DFT results

Q: What does RPBE give for Nb on Mo's site in Mo in Im-3m (remark: the same calculation in PBEsol missed its lab check)?
A: The triply degenerate eigenvalue of the elastic dipole tensor (> 0 for dilatation of the crystal) is 3.2 eV.

Q: What does r²SCAN+rVV10 give for a Cl atom (in Cl3Si; bonded to Si; one of 3 alike) of reacted SiCl4 (split into Cl3Si (on O) and Cl (on Hf)) on a-HfO2 functionalized with OH at 6.7 groups/nm² (coverage 0.84 per nm²) (remark: one small patch, and a learned potential made the glass; other products may be lower)?
A: The Cl-Si bond distance is 2.05 angstrom and the height above the topmost non-hydrogen atom of the adsorbate-free surface is 1.8 angstrom.